* gas-phase ion-pair formation e⁻ + AlMe(vinyl) → Al(vinyl)⁺ + CH3⁻ + e⁻: r²SCAN-D4//ωB97X-D3(BJ) (remark: not checked against measurements) thermochemical threshold at 0 K 9.71 eV
* dissociative attachment process e + HfF4(C2H4) → F + HfF3(C2H4)⁻ in the gas phase: r²SCAN-D4//ωB97X-D3(BJ) (remark: not checked against measurements) thermochemical threshold at 0 K 4.27 eV
* gas-phase dissociative ionization e⁻ + MoCl5(NMe3) → MoCl5⁺ + NMe3 + 2 e⁻: B2GP-PLYP-D3(BJ)//ωB97X-D3(BJ) (remark: not checked against measurements) thermochemical threshold at 0 K 9.90 eV
* electron-impact cracking of Co(O2CH)2 gas to Co(O2CH)⁺ + O2CH + 2e⁻: r²SCAN-D4//ωB97X-D3(BJ) (remark: not checked against measurements) thermochemical threshold at 0 K 12.22 eV
* the gas-phase dissociative ionization e⁻ + RuClBr3 → RuBr3⁺ + Cl + 2 e⁻: ωB97M-V//ωB97X-D3(BJ) (remark: not checked against measurements; a ground state's spin is unsure) thermochemical threshold at 0 K 11.76 eV
* electron-induced dipolar dissociation of gaseous As(OH)3 into As(OH)2⁺ and OH⁻: PBE0-D3(BJ)//ωB97X-D3(BJ) (remark: not checked against measurements) thermochemical threshold at 0 K 9.76 eV
* dissociative ionization of gas-phase AlH2Cl by electron impact to give AlH2⁺ + Cl + 2e⁻: CCSD(T)//ωB97X-D3(BJ) (remark: not checked against measurements) thermochemical threshold at 0 K 12.24 eV
* gas-phase dissociative electron attachment e⁻ + SnCl2(OEt) → SnCl2 + OEt⁻: r²SCAN-D4//ωB97X-D3(BJ) (remark: not checked against measurements) thermochemical threshold at 0 K -0.16 eV